First-principles data

[HSE06, with r²SCAN's spin-orbit correction] Na3WSb3Te2O18 (space group No. 143), wavelength: 248, thickness: 2000, diameter: 80, bias: 5, gap: HSE06, bands: semilocal: theoretical band gap in the photodiode = 3.26 eV